Al<sub>2</sub>GaScN<sub>4</sub> (Pm) was studied in HSEsol, where its theoretical band-gap energy equals 4.5 eV.